formula, space group, case, functional, "shortest Cr–N bond length, q = -1 [Å]", "shortest Cr–N bond length, q = -2 [Å]"
monoclinic GaAl7N8, "Cm, #8", "Cr_i defect, ordered alloy", hybrid DFT (HSE06), 1.94, 1.93